DFT results

DFT-PBEsol predicts that Co3Si (Pmmn, No. 59) has a calculated band gap of 0.00 eV. Measurements on Co3Si (phase not stated) find a band gap of 0 eV (metallic, no gap). HISS+SOC gives NiNb2S4Se2 (C2/m, No. 12) a density of states within about 0.4 eV of the Fermi level of 0.093 states/eV per atom. r2SCAN+D3(BJ) gives Sb2Se2Te (R-3m, No. 166) a lattice constant a of 4.113 Å and a lattice constant c of 29.46 Å. As measured, it has a = 4.105 Å (tetradymite type). DFT-HSE06 gives a (110) slab of Zr3TiRh4 (P4/mmm, No. 123) (4.4 Å film) (remark: doubtful: it includes the strain energy of another functional's geometry) a surface energy of 1.58 J/m². r2SCAN-L predicts that Cu substituting for Ag in AgAs2 (P21/c) (1 in 8) (remark: doubtful: it includes the strain energy of another functional's geometry) has a substitution energy of 0.04 eV. DFT-HSE06 gives NbPtGe (Pnma, No. 62) a density of states within about 0.4 eV of the Fermi level of 0.435 states/eV per atom. DFT-HSE06 predicts that a (11-20) slab of CaGeSeO6 (P312, No. 149) (4.9 Å film) has an ionization potential of 7.60 eV. DFT-HSE06 predicts that magnesium replacing sodium (Mg_Na) in NaAg3HfS4 (P-43m, No. 215) (1 in 4) (remark: doubtful: it includes the strain energy of another functional's geometry) has a substitution energy of 2.25 eV. DFT-PBEsol gives a (010) slab of CaCuIn2 (Cmcm, No. 63) (16.0 Å film) a density of states within about 0.2 eV of the Fermi level of 0.348 states/eV per atom. DFT (LDA) gives RuAl2 (Fddd) (remark: doubtful: it includes the strain energy of another functional's geometry) an energy of formation of -0.69 eV per atom. HISS gives calcium replacing tin (Ca_Sn) in rock-salt SnSe (Fm-3m, No. 225) (1 in 16) a calculated gap between filled and empty levels of 0.000 eV. r2SCAN+D4 predicts that a (100) slab of CdZn4S5 (Imm2, No. 44) (7.7 Å film) has an electron affinity of 3.55 eV. HISS gives a neutral Ta vacancy (site 1 of 3) in Ta7Nb9 (Pm-3m) (32-atom cell) a density of states within about 0.4 eV of the Fermi level of 0.919 states/eV per atom. DFT-PBEsol gives a (10-11) thin film of CoNi2Al2 (about 9 Å thick (on the ordered crystal's own axes)) (remark: doubtful) a spin polarisation near the Fermi level of -11.08 %. DFT-PBEsol predicts that a (010) slab of baddeleyite-type TiO2 (P21/c, No. 14) (9.7 Å film) has a mean distance to the nearest neighbour of 1.880 Å, a distance between the film's outermost nuclei of 8.684 Å and a shortest distance between two atoms of 1.769 Å. DFT-r2SCAN gives a (010) slab of CoGa2 (Fddd, No. 70) (4.3 Å film) a density of states within about 0.2 eV of the Fermi level of 0.692 states/eV per atom. DFT-PBEsol predicts that HfZr2Ti2N5 (I4mm) has a density of states within about 0.2 eV of the Fermi level of 0.387 states/eV per atom, a shear modulus (Hill average) of 171.8 GPa, a Young's modulus (Hill average) of 426.4 GPa, an elastic constant C11 of 501.1 GPa, an elastic constant C12 of 210.8 GPa and an elastic constant C13 of 120.4 GPa. DFT-r2SCAN gives In substituting for Zn (8-fold site) in Ca4Zn3Sn (R-3m) (1 in 12) a substitution energy of -0.88 eV. r2SCAN+D3(BJ) gives a 2D form of MgCd2Cl6 (C2/m, No. 12) (2 layers) a hole mass (harmonic mean over directions) of 2.916 m_e. v2-sregTM predicts that the neutral antimony vacancy (V_Sb) in Ti10Al3Sb3 (P-62m, No. 189) (32-atom cell) has a density of states within about 0.4 eV of the Fermi level of 0.996 states/eV per atom. DFT-r2SCAN predicts that RhCo6Pd (Amm2) has a density of states within about 0.4 eV of the Fermi level of 0.706 states/eV per atom, a spin polarisation near the Fermi level of -64.48 % and a largest spin moment on one atom of 2.058 μB. DFT-r2SCAN gives KAl2NbO6 (C2/c, No. 15) a calculated widest gap near the Fermi level of 4.630 eV and a calculated gap between filled and empty levels of 4.630 eV. MS-B86bl gives the neutral tellurium vacancy (V_Te) in Mo2SSe2Te (Pmn21, No. 31) (24-atom cell) a calculated widest gap near the Fermi level of 0.326 eV and a calculated gap between filled and empty levels of 0.326 eV. HSE12 gives a (100) slab of TiTa (Cmmm, No. 65) (9.3 Å film) (remark: doubtful: the cells may differ in a second way, such as a distortion that only some of them made, so their differences needn't come from the stated change) a work function of 4.75 eV.